Calculated properties

ordered GaAlTe₀.₅Se₂.₅ (P1, No. 1); PET-MAD-S 1.6+D3(BJ) (machine-learned potential); shear modulus (Hill average) 21.79 GPa; Young's modulus (Hill average) 53.76 GPa; highest zone-centre vibration of the computed cell 409.5 cm⁻¹; energy of mixing from GaAlSe3 and GaAlTe3 in the Cc structure 2.216 meV/atom; Poisson's ratio (Hill average) 0.233; longitudinal speed of sound in a polycrystal 3.706 km/s
S6 Sn2 Ti1 (P3̄1m, No. 162); rVV10; shear modulus (Hill average) 18.62 GPa; Young's modulus (Hill average) 47.82 GPa; elastic constant C11 107.1 GPa; elastic constant C12 36.26 GPa; elastic constant C13 19.03 GPa; elastic constant C33 32.75 GPa
ordered Sn₀.₅Ge₀.₅S₀.₇₅Se₀.₂₅ (Cm, No. 8); DFT (PBEsol); shear modulus (Hill average) 26.48 GPa; Young's modulus (Hill average) 66.68 GPa; Poisson's ratio (Hill average) 0.259; longitudinal speed of sound in a polycrystal 3.964 km/s; transverse speed of sound in a polycrystal 2.260 km/s; elastic Debye temperature 265.6 K
ordered HgS₀.₅Se₀.₂₅Te₀.₂₅ (I4̄2m, No. 121); DFT (PBEsol); shear modulus (Hill average) 13.47 GPa; Young's modulus (Hill average) 37.22 GPa; elastic constant C11 62.85 GPa; elastic constant C12 47.27 GPa; elastic constant C13 46.96 GPa; elastic constant C33 63.24 GPa